Calculated properties

reactant complex of the gas-phase reaction HfCpCl3 + HOSiH2OSiH2OH → Hf(OSiH2OSiH2OH)CpCl2 + HCl, singlet; path: proton relay through the neighboring OH; second reactant: a molecular model of a pair of neighbouring silanols; surface modeled: silica by ωB97X-D3(BJ) → Mayer bond order of the H–Cl bond formed in the reaction 0.03, H–O distance (bond formed in the reaction) 3.00 Å, Mayer bond order of the H–O bond formed in the reaction 0.00